Simulation summary

| Formula | Space group | Theory | Reflectivity at 450 nm [%] | Reflectivity at 550 nm [%] | Reflectivity at 633 nm [%] | Reflectivity at 650 nm [%] |
|---|---|---|---|---|---|---|
| Sc₂HfTe₄ | C2/m | r²SCAN+rVV10 | 35 | 32 | 30 | 30 |
| Sc₁₂Ni₆P | Im-3 | r2SCAN | 50 | 52 | 50 | 49 |
| Fe₅Co₄ | I4/mmm | r2SCAN | 50 | 51 | 54 | 54 |
| Mn2GaGe | I4mm | r2SCAN | 53 | 55 | 54 | 54 |
| CoSi₄ | P3₁21 | r2SCAN | 57 | 55 | 55 | 55 |
| BaPb₃ | R-3m | r2SCAN | 65 | 65 | 64 | 65 |
| La₂Mg₇ | R-3m | r2SCAN | 57 | 65 | 68 | 68 |
| V₃Au | Cmmm | r2SCAN | 56 | 57 | 60 | 61 |